DFT results

(101)-oriented Sc₂FeAl₄Ge₂ surface (space group No. 139), 7.8 Å slab; r²SCAN+rVV10; electron work function: 4.27 eV